DFT results

Crystal & Space group & System & Functional & Near-Fermi-level density of states (DOS, window half-width ≈ 0.4 eV) [states/eV per atom] \\
\hline
Al$_{3}$Pt$_{4}$ScLa$_{2}$ & P$\bar{4}$m2, tetragonal & neutral V$_\text{Pt}$ center (site 1 of 3), 30-atom cell & r²SCAN & 0.667 \\
NbMg$_{2}$Ca$_{3}$O$_{6}$ & C2, monoclinic & - & optB86b-vdW & 0.448 \\
Cu$_{2}$AuPd$_{5}$ & I4/mmm, tetragonal & - & r2SCAN+rVV10+SOC & 0.815 \\
anti-NiAs-type NbN & - & - & optB88-vdW & 0.210 \\